Within HSE06 on r2SCAN geometries, an O atom (bonded to 1 In and 2 Ga; 2.71 Å from the defect) at interstitial H (charge -1; as H on metal; nearest metals Ga at 1.7 Å, Ga at 1.9 Å, In at 3.3 Å, Ga at 3.4 Å and Ga at 3.4 Å) in a-InGaO (In:Ga = 1:2) (remark: such values missed their lab check; a learned potential made the glass; usually not the lowest form at this charge) is found to have a ¹⁷O C_Q of 4.86 MHz.